Computed values

Crystal	Symmetry	Theory	Spin contribution to the Mo magnetic moment [Bohr magnetons]
MoBr₃	Pmmn	BEEF-vdW	1.78
Mo₂S₃	P2₁/m	optB86b-vdW	0.00
Ir3Ge7-type Mo₃Sb₇	-	BLYP	0.00
red bronze KMo3O9	C2/m	PBE0	0.00